Calculated properties

Within r2SCAN, harmonic, Cu2MnSn in Fm-3m is found to have a lowest Γ-point optical phonon frequency (r2SCAN, negative if imaginary) of 124 cm^-1, a highest zone-centre mode frequency from r²SCAN, neglecting LO–TO splitting of 181 cm^-1, a min. cell-doubling phonon freq. (r2SCAN, imaginary as negative) of -31 cm^-1, a largest imaginary phonon frequency (r2SCAN, given as negative, 0 if none) of -31 cm^-1 and an ω_max (r2SCAN) of 212 cm^-1.
Within r2SCAN+rVV10, MgSr2H6 in P-3m1, #164 is found to have a bulk modulus B_0 of 48 GPa.
Zn3NiCa4 in Pmm2, #25 was studied in r²SCAN, where its volume equals 25 Å^3/atom.
Within HSE, Ba3(AsO4)2 in R-3m is found to have a computed min. direct gap of 6.49 eV.
Within r²SCAN, Ru2Mg3 in P4132, #213 is found to have a magnetic moment of 0.0 μ_B/atom.
GaMn in I41/amd, #141 was studied in GGA-PBEsol, where its shear modulus equals 55 GPa and its modulus of elasticity equals 145 GPa.
Within r²SCAN, Fe6GeB2 in Immm is found to have a magnetic moment of 1.6 μ_B/atom.
Within r²SCAN, a Pd5Ti3(110) slab in P4/mmm, #123 is found to have a surface formation energy of 1.7 J/m².